r2SCAN predicts that hexagonal magnesium diboride has a Mg RMS displacement per axis at 0 K of 0.051 angstrom and a B RMS displacement per axis at 0 K of 0.054 angstrom.
r2SCAN gives As4BeGe2Zn [#121] (at T = 300 K) an intragranular κ_lat along the a axis (grain size 100 nm) of 11 W/m·K, a κL along b in a single 100 nm grain of 11 W/m·K and an intragranular κ_lat along the c axis (grain size 100 nm) of 7.7 W/m·K.
r2SCAN gives B2 PdSc a first moment of the normalized scandium partial phonon density of states of 188 cm^-1 and a first moment of the normalized palladium partial phonon density of states of 78 cm^-1.
r2SCAN+U gives CsF4Fe [#129] a mean atomic volume of 16.6 Å^3/atom.